{"compound": "monoclinic ZrO2", "system": "Y substituting for Zr, charge 0, spin 1/2, about C1 symmetry, nucleus: Zr with 7 O at 2.06 to 2.19 Å, 2.19 Å from the atom with the most spin", "method": "HSE", "remark": "a lower, rearranged state exists; the isotropic part is numerically unsure by about 3 MHz; the isotropic part lacks core polarization", "⁹¹Zr principal hyperfine coupling constant of smallest magnitude [MHz]": 9.01, "intermediate-magnitude principal value of the ⁹¹Zr hyperfine tensor [MHz]": 9.92, "⁹¹Zr hyperfine interaction tensor eigenvalue of greatest magnitude [MHz]": 11.1}